DFT results

## dangling bond on twofold Al-coordinated O with H added near the interface between amorphous Al2O3 and a MoS2 monolayer, in the amorphous Al2O3, 1.2 Å away from interface 1
HISS results
remark: one site in one model; shallow levels aren't counted; a lower structure may be missing
stable charge across the gap of monolayer MoS2: 0.00 e

## an O vacancy near the interface of amorphous HfO2 on monolayer MoS2, 1.1 Å into the amorphous HfO2 from interface 1, at a site bonded to 2 Hf
HSE06+D3(BJ) results
remark: one site in one model; shallow levels aren't counted; the defect moves or rebonds away from this site; a lower structure may be missing
stable charge across the gap of monolayer MoS2: 2 e

## nitrogen vacancy (V_N) close to the interface of single-layer MoS2 with h-BN, 1.8 Å into the h-BN from interface 1, at a site bonded to 3 B
HSE06+D3(BJ) results
remark: one site in one model; shallow levels aren't counted
stable charge across the gap of monolayer MoS2: 1 e